Simulation summary

1. bare Cu(100), ordered monolayer of the amine C10H6F17N (R-NH2 → RNH2*, R = 1H,1H,2H,2H-perfluorodecyl), 3.16 molecules per nm², 1 per cell: rev-vdW-DF2 (remark: not checked against measurements) reaction energy per molecule relative to the uncoated surface and gas-phase molecules (negative = favorable) -1.43 eV, monolayer formation energy per unit area from the uncoated surface and the gas (negative if favourable) -4.5 eV/nm², WF of the uncoated surface 4.81 eV
2. titanium nitride (Fm-3m), Sn<sub>i</sub> defect: r²SCAN (remark: not checked against measurements; it pushes an atom of N off its site) solution energy of Sn relative to bulk Sn 15.27 eV
3. β-Si3N4 (P63/m), Hf on Si's site next to Mg on Si's site, charge -1, spin 1/2, about Cs symmetry, nucleus: Hf with 5 N at 1.98 to 2.64 Å, part of the defect, 1.98 Å from the atom with the most spin: r2SCAN on HSE06 geometries atomic spin population (Voronoi partitioning) -0.007 electrons
4. adsorbed AlH<sub>2</sub>Cl → adsorbed AlH<sub>2</sub> + adsorbed Cl on θ-CuAl<sub>2</sub>(101) with Al/Cu termination: rev-vdW-DF2 Al-Cl separation at the saddle point for the dissociating bond 3.17 angstrom, TS imaginary mode frequency with a frozen slab (absolute value) 73 cm⁻¹, net atomic Bader charges summed over the adsorbate in the transition state -0.51 e, ΔE<sub>ZPE</sub>‡ for the forward reaction -0.03 eV